DFT results

PBEsol predicts that MgAl2 (I4/mmm) has an E_f of 0.02 eV per atom. r2SCAN+rVV10 predicts that Ba3GeTeF5 (P-3m1) has an E_f of -3.30 eV per atom.